We ran optB86b-vdW on r2SCAN geometries on solute Co atoms in tetragonal Ti<sub>2</sub>N (P4<sub>2</sub>/mnm) (chemical potentials bounded by the elemental phases or spontaneous vacancy formation, competing compounds not considered) (remark: not checked against measurements) and found that its equilibrium activation energy of diffusion as an interstitial, from its most stable site (Ti-rich) is 1.22 eV and its equilibrium activation energy of diffusion as an interstitial, from its most stable site (N-rich) is 2.77 eV. We ran DFT-PBEsol on epsilon1-Cu<sub>3</sub>Ge (Pmmn) (axes labelled so that a is shorter than b) (remark: not checked against measurements) and found that its product ρλ of resistivity and mean free path (constant mean free path, along a) is 8.48 ×10⁻¹⁶ Ω m², its product ρλ of resistivity and mean free path (constant mean free path, along b) is 9.07 ×10⁻¹⁶ Ω m², its product ρλ of resistivity and mean free path (constant mean free path, along c) is 11.4 ×10⁻¹⁶ Ω m² and its product ρλ of resistivity and mean free path (constant mean free path, averaged over directions) is 9.49 ×10⁻¹⁶ Ω m². We ran r2SCAN+rVV10 on polar orthorhombic (Pca21) Hf0.5Zr0.5O2 with Ga on 6.25% of the cation sites and compensating vacancies on 1.56% of the O sites ((111) film at +2% biaxial strain, one quasi-random Hf15Zr15Ga2O63 cell, uniform polarization reversal with the polar and spacer layers swapping roles) (remark: not checked against measurements) and found that its energy of the reversed state relative to the start, with the dopants left in place is 25.5 meV per formula unit, its spontaneous polarization (half the charge switched along c) is 36.5 μC/cm² and its spontaneous polarization (normal to the film) is 20.7 μC/cm². We ran transition-state theory on r2SCAN+rVV10 on the reaction [CH3S]* + MoO2Cl2 → Cl* + [CH3S]MoO2Cl at a full inhibitor layer of methanethiol (bound by MeSH → CH3S* + ½ H2; 7.8 per nm²), less one molecule per cell, on pristine Mo(110) (1.54 nm² periodic slab, gas held at 10 Pa) (remark: not checked against measurements; no saddle was found; the products lie above the transition state; with estimated vibrations) and found that its log10 of the net rate per site in s⁻¹, ignoring competing reactions (250 °C) is -11.2, its log10 of the net rate per site in s⁻¹, ignoring competing reactions (400 °C) is -4.4 and its log10 of the net rate per site in s⁻¹, ignoring competing reactions (550 °C) is -0.2. We ran optB88-vdW//rev-vdW-DF2 on SiCl<sub>2</sub>F* → SiCl<sub>2</sub>* + F* on the Si-terminated tetragonal MoSi<sub>2</sub>(112) surface (remark: not checked against measurements) and found that its reaction energy (each species adsorbed separately) is -0.13 eV. We ran r2SCAN+rVV10 on rescaled PBEsol geometries on triangular Ru_10 adatom clusters on the (0001) surface of hexagonal Ru (P6<sub>3</sub>/mmc) (one enclosed by square-microfacet (A) steps and the other by triangular-microfacet (B) steps, both one atom high on bulk lattice sites, without reconstruction, 6×6 slab supercell) (remark: not checked against measurements; includes the corners and the periodic images) and found that its energy of the A-step island minus the B-step island's is 1395 meV and its energy of the A-step island minus the B-step island's (per atomic spacing of perimeter) is 104 meV. When the reaction HfCp(NMe2)3 → Hf(C5H5)(NMe2)2* + NMe2* (HfCp(NMe2)3 = (cyclopentadienyl)tris(dimethylamido)hafnium) at a full inhibitor layer of octylphosphonic acid (bound by OctPO3H2 → PC8H18O3* + ½ H2; 5.4 per nm²) on bare W(110) (1.48 nm² cell, gas at 10 Pa) is calculated with transition-state theory on rev-vdW-DF2//r2SCAN+rVV10 (remark: not checked against measurements; a structure isn't fully relaxed; a surface atom is drawn up, over an unknown barrier; from a constrained structure, not a true saddle; its electronic state is in doubt; with estimated vibrations), the log10 of the rate constant of the reaction from the adsorbed state in s⁻¹ (250 °C) is -126.5. When a Li interstitial (Li<sub>i</sub>) in α-quartz SiO<sub>2</sub> is calculated with r2SCAN with HSE06 band edges (remark: a lower state may be missing; a further charge may be stable), the highest stable charge is 1 e and the lowest stable charge is 0.00 e. We ran DFT-HSE06 on a Na dopant on a Ga site (NaGa) in β-Ga<sub>2</sub>O<sub>3</sub> (C2/m) (charge -1, spin 1/2, on the Ga site with 6 O at a mean 2.00 Å, about C1 symmetry, nucleus: Ga with 6 O at 1.94 to 2.05 Å, 2.05 Å from the atom with the most spin) (remark: the isotropic part lacks core polarization) and found that its isotropic ⁶⁹Ga hyperfine coupling a is -43.1 MHz and its axial ⁶⁹Ga hyperfine coupling b (A∥ = a + 2b) is -0.27 MHz. We ran PBEsol + Landauer transport on the metal-to-metal interface of fcc Rh(111) with an interfacial B dose of 12.4 × 10¹⁴ at/cm² (bottom-up stacking order, aligned close-packed rows, the two electrodes twinned with respect to each other) (remark: the same calculation in r2SCAN missed its lab check on sharp joins of pure metals; an idealized interface) and found that its specific resistance is 0.688 fΩ m², its mean electron reflection probability is 59.8 % and its Landauer conductance per area is 0.8703 ×10¹⁵ S/m². We ran DD-r2SCAN on a C monovacancy (VC) in 4H-SiC (P6<sub>3</sub>mc) (at the k site of the C sublattice, magnetization 1 μB (charge state +1) and 0 μB (charge state 0), metastable geometry in charge state 0) (remark: a lower electronic state was found; from an extrapolated curve; such barriers missed their lab check, and real ones can be far lower) and found that its classical capture barrier from the configuration-coordinate curves (electron capture at charge +1) is 0.36 eV. When the band of the torsion of OH bonded to Hf (mixed with the Hf-O stretch of OH bonded to Hf; 4 modes per cell) at the reacting site before the step O-H* + HfI4 → O-HfI3* + HI on hydroxylated m-HfO<sub>2</sub>(-111) with 2.3 terminal and 2.3 bridging OH groups per nm² (computational cell 1.3 nm² in area) is calculated with r2SCAN+rVV10 (remark: such values missed their lab check in r2SCAN+rVV10; less sure, as it couples to atoms that were held), the harmonic wavenumber (intensity-weighted mean) is 536 cm-1 and the harmonic wavenumber with D in place of H is 446 cm-1. When the reaction Hf* + F* + HBr(g) → HfBr* + HF(g) at a top Hf atom (originally bonded to 6 F) on HfF<sub>4</sub> (100) (periodic surface cell, 1.52 nm² in area) is calculated with RPBE//r2SCAN+rVV10 (remark: not checked against measurements), the reaction energy of the ligand's uptake is 0.40 eV. When the gas-phase reaction MnCp(vtms)(CO)2 → MnCp(CO)2 + SiMe3(vinyl) (vtms: vinyltrimethylsilane) is calculated with a collision-limit estimate on PBE0-D3(BJ) (remark: not checked against measurements; a ground state's spin is unsure), the log10 of an upper bound on the high-pressure rate constant in s⁻¹ (200 °C) is 8.2, the log10 of an upper bound on the high-pressure rate constant in s⁻¹ (300 °C) is 10.5 and the log10 of an upper bound on the high-pressure rate constant in s⁻¹ (400 °C) is 12.1. When a Cl atom (bonded to Ti, and to Mg of the surface; one of 4 alike) of intact adsorbed TiCl4 on bare MgO(100) (coverage 0.71 per nm²) is calculated with r2SCAN on r2SCAN+rVV10 geometries (remark: a bond of the surface opens), the Bader charge of Cl (ground state) is -0.65 e, the Bader charge of Cl (with the core hole, counting its charge) is 0.03 e and the adsorbate's gain of Bader electrons with the core hole (which overstates the charge transfer) is 0.18. When solid Hf(C6H10NO2)2(OtBu)2 (C6H10NO2 has SMILES CC([O-])=CC(=O)N(C)C) (molecular crystal, space group C2/c, 2 formula units per primitive cell, hypothetical packing copied from the Ti analogue) is calculated with PBE0-D4//rev-vdW-DF2 (remark: the same calculation in rev-vdW-DF2 missed its lab check on differences between like compounds), the static sublimation energy (no vibrations) is 133.1 kJ/mol, the sublimation enthalpy at 298 K (estimated as the static energy minus 2RT) is 128.1 kJ/mol and the D4 dispersion part of the static sublimation energy is 141.3 kJ/mol. We ran PBE0-D3(BJ)//ωB97X-D3(BJ) on the gas-phase EI fragmentation pathway InOF + e⁻ → InO + F⁺ + 2e⁻ (remark: not checked against measurements) and found that its thermochemical threshold energy at 0 K is 21.25 eV. When an isolated neutral S–La atom pair (lowest-energy state found, separate α and β spatial orbitals) is calculated with scalar-relativistic r2SCAN, the net number of unpaired spins (0.25 Å apart) is 3, the net number of unpaired spins (0.35 Å apart) is 1, the net number of unpaired spins (0.4 Å apart) is 1, the net number of unpaired spins (0.45 Å apart) is 1, the net number of unpaired spins (0.5 Å apart) is 1 and the net number of unpaired spins (0.6 Å apart) is 1. When H2 adsorbed on amorphous TiO2 with 4.1 OH per nm², carrying the product of O-H* + MoO2Cl2 → O-MoO2Cl* + HCl (1.46 nm² cell) is calculated with r2SCAN+rVV10 (remark: one patch of a glass that a learned potential made; the precursor's own reaction is doubtful), the change in the cell's dipole moment on adsorption (positive if its positive end points outward) is 0.01 e Å, the zero-point correction to the adsorption energy is 0.03 eV and the harmonic entropy of adsorption (250 °C, 1 bar) is -56 J/(mol K). We ran rev-vdW-DF2 on a bilayer of GaSe-type Ga2SSe (Se-Ga-Ga-S from the bottom) on H-MoTe2 midway between AbA BccB and AbA CaaC stacking (sites lettered from the bottom, anions in capitals, strained to a common lattice) (remark: not checked against measurements; sensitive to the choice of valence shells) and found that its energy relative to AbA BccB stacking is 19.80 meV per unit cell and its interlayer spacing between the facing atomic planes is 3.462 Å. We ran scalar-relativistic r2SCAN on an isolated neutral Fe–La atom pair (most stable electronic state found, E = 0 for the dissociated atoms) (remark: not checked against measurements; r2SCAN's free La atom has a configuration that isn't the lowest in CCSD(T)) and found that its interaction energy (1 Å apart) is 131.7 eV, its interaction energy (1.1 Å apart) is 76.91 eV, its interaction energy (1.2 Å apart) is 44.51 eV, its interaction energy (1.3 Å apart) is 24.92 eV, its interaction energy (1.4 Å apart) is 12.88 eV and its interaction energy (1.5 Å apart) is 5.541 eV. We ran CCSD(T)//ωB97X-D3(BJ) on the gas-phase DEA reaction BrO<sub>2</sub> + e⁻ → BrO + O⁻ (remark: not checked against measurements) and found that its thermochemical threshold energy at 0 K is 0.70 eV. When gaseous SnCl(NMe2) (name: chloro(dimethylamido)tin) is calculated with CCSD(T)//ωB97X-D3(BJ) (remark: not checked against measurements; a structure keeps a stray imaginary mode), the adiabatic ionization energy is 8.01 eV. When gas-phase elimination of an atomic fluorine anion from InF<sub>2</sub>⁻ to leave InF is calculated with ωB97M-V//ωB97X-D3(BJ) (remark: not checked against measurements), the dissociation energy at 0 K is 2.38 eV. We ran DFT-HSE06 on a C dopant on a N site (CN) in monoclinic Al<sub>3</sub>YN<sub>4</sub> (Cm) (ordered alloy, Wyckoff position 2a, neighbors: 2 Al + 2 Y, mean distance 1.99 Å) (remark: this charge state isn't settled) and found that its distance from the C atom to its nearest neighbour, N (charge +4) is 1.18 Å, its displacement of the C atom from the lattice site (charge +4) is 2.38 Å, its distance from the C atom to its nearest neighbour, N (charge +3) is 1.18 Å, its displacement of the C atom from the lattice site (charge +3) is 2.40 Å, its distance from the C atom to its nearest neighbour, N (charge +2) is 1.46 Å and its displacement of the C atom from the lattice site (charge +2) is 0.84 Å. When a Ga atom (bonded to 4 O; 3.43 Å from the defect) at an O vacancy holding one H (charge +1; as H on metal; the missing O was bonded to 3 Ga; nearest metals Ga at 1.8 Å, Ga at 2.2 Å, Ga at 2.4 Å, Ga at 3.3 Å and Ga at 3.5 Å) in a-GaZnO (Ga:Zn = 5:1) is calculated with DFT-r2SCAN (remark: not checked against measurements; a learned potential made the glass; without the cell's charged background, about 0.2 eV higher per unit of positive charge; with the core hole its sign may differ), the initial-state Ga 1s binding-energy shift (relative to its element's mean in the defect-free film) is 0.17 eV and the initial-state Ga 1s binding-energy shift (relative to the same atom without the defect) is 0.04 eV. We ran r2SCAN+rVV10 on wurtzite ZnO with 66.7% Mg on the cation sublattice ((0001) thin film under +1% biaxial strain, one quasirandom Mg<sub>32</sub>Zn<sub>16</sub>O<sub>48</sub> supercell) (remark: not checked against measurements) and found that its static permittivity perpendicular to c (at fixed strain) is 6.24 and its static permittivity along c (at fixed strain) is 7.76. We ran LAK on r2SCAN geometries on Si3Ge (P-4m2) with Sb on 4.17% of the Si sites (1.5×10²¹ cm⁻³) (ordered alloy, periodic array of neutral dopants, site beside 2 Si and 2 Ge, at the undoped r2SCAN lattice, site symmetry mm2, no spin-orbit coupling) (remark: the same calculation in HSE06 missed its lab check; another form is close in energy, and other methods may prefer it; the sampled k-points may miss some valleys) and found that its optical effective mass (undoped host with as many electrons in jellium) is 0.473 m_e and its unscreened plasma energy (undoped host with as many electrons in jellium) is 2.10 eV. We ran rev-vdW-DF2 on Hf in place of one Al atom in the top plane of the Al-terminated Al3Ta(110) surface and found that its height of Hf above the clean surface's top atoms is 0.32 Å, its displacement of Hf from the lattice site is 0.32 Å, its distance from Hf to the nearest Al is 2.79 Å, its distance from Hf to the nearest Ta is 2.95 Å, its Bader charge of Hf is 0.59 e and its largest displacement of a host atom is 0.08 Å. When a vacuum-separated Hf<sub>0.5</sub>Zr<sub>0.5</sub>O<sub>2</sub> (100) slab containing 8 cation planes and constructed from the non-centrosymmetric orthorhombic structure (space group Pca2_1) (polarization along c, alternating Hf and Zr planes, 2 O per 26 Å² cell on each surface replaced by 2 F each) is calculated with r2SCAN+rVV10 (remark: not checked against measurements), the change from the bulk in the spacing between cation layers 1 and 2 (counted from the polarization's positive face) is 0.9 %, the change from the bulk in the spacing between cation layers 2 and 3 (counted from the polarization's positive face) is 0.0 %, the change from the bulk in the spacing between cation layers 3 and 4 (counted from the polarization's positive face) is 0.0 %, the change from the bulk in the spacing between cation layers 4 and 5 (counted from the polarization's positive face) is 0.0 %, the change from the bulk in the spacing between cation layers 5 and 6 (counted from the polarization's positive face) is 0.0 % and the change from the bulk in the spacing between cation layers 6 and 7 (counted from the polarization's positive face) is 0.0 %. When a C atom (in C5H5Mg; bonded to H, 2 C and Mg; one of 5 alike) of the adsorbed product of the step Si-H* + MgCp2 → Si-Mg(C5H5)* + CpH on hydrogen-passivated Si(100)-2×1 surface with a single H on every dimer atom (coverage 0.85 × 10¹⁴ cm⁻²) is calculated with PBEsol ΔSCF on r2SCAN+rVV10 geometries (remark: not checked against measurements; the product may have lower forms), the core-level C 1s binding-energy shift (relative to C bonded to H, 2 C and Mg in gaseous MgCp2) is -0.52 eV. When the gas-phase protolysis Al(CH3CH(CH3)O)(CH3)2 + N2H4 → Al(NH2NH)(CH3)2 + CH3CH(CH3)OH is calculated with PW6B95-D3(BJ)//ωB97X-D3(BJ), the reaction enthalpy at 298 K is 43.0 kJ/mol.